Computed values

complex of one oxygen vacancy and 2 hydrogen atoms near the m-HfO₂(001)/a-SiO₂ interface, 0.2 Å into the monoclinic HfO2 from interface 1 by DFT-HSE06 (remark: one site in one model; a metastable level; a nearby site is lower; a lower state of another sort isn't counted; includes a wider rearrangement of the stack; this method missed its lab check) -> trap energy above the monoclinic HfO₂ valence band, +2/+1 transition 4.55 eV